First-principles data

RPA@r²SCAN run on V₃Re₂WP₆ (P3̄1m) finished: energy of mixing from VWP2 and VReP2 in the P-3m1 structure = -2.647 meV/atom
RPA@r²SCAN run on V₃ReW₂P₆ (P3̄1m) finished: energy of mixing from VWP2 and VReP2 in the P-3m1 structure = -1.067 meV/atom